DFT results

formula; symmetry; method; remark; formation energy [eV/atom]; experiment
tetragonal Pt2ZnAg; P4/mmm; DFT-PBEsol; -; -0.2; -
MgO; Fm-3m; SevenNet-0 (machine-learned potential); doubtful: it includes the strain energy of another functional's geometry; -2.7; formation enthalpy = -603 kJ/mol, or -3.12 eV/atom (from combustion enthalpy of the element)
TiAlAs2; P-4m2; DFT-PBE; -; -0.3; -
trigonal scandium monoselenide; P-3m1; PET-MAD-S 1.6 (machine-learned potential); doubtful: it includes the strain energy of another functional's geometry; -1.7; -
rhombohedral ordered PbSe0.4Te0.6; R3m; PET-MAD-S 1.6 (machine-learned potential); doubtful: it relaxed to a cell whose proportions differ from the given one's by over 8%; -0.4; -
tetragonal WRuO4; P-421m; DFT-PBEsol; -; -1.7; -
cubic manganese diselenide; Pa-3; MACE-MPA-0 (machine-learned potential); -; -0.4; -
CuFeOTe; P3m1; revPBE; "not the ground state; doubtful: it includes the strain energy of another functional's geometry"; -0.3; -
tetragonal Ba2CoNiSe4; P4mm; DFT-PBEsol; -; -1.1; -
Mo6CoSe8 Chevrel phase; -; MACE-MPA-0 (machine-learned potential); -; -0.4; -
trigonal ordered W0.25Mo0.75STe; P3m1; rVV10; -; -0.5; -
Hf2Ta3Nb2C7; I4mm; DFT-PBEsol; -; -0.8; -